{"compound": "triclinic ordered In0.25Ga0.25Al0.5Sb", "space_group": "P1", "system": "P1 atomic arrangement with 50% mixed pairs", "method": "DFT (PBEsol)", "energy relative to the Cm order with 46% unlike pairs [meV/atom]": 0.849}
{"compound": "triclinic In4NPAs2", "space_group": "P1", "system": "P1 atomic arrangement with 58% mixed pairs", "method": "r2SCAN+D3(BJ)-ATM", "remark": "doubtful: it includes the strain energy of another functional's geometry", "energy relative to the Cm order with 46% unlike pairs [meV/atom]": -10.01}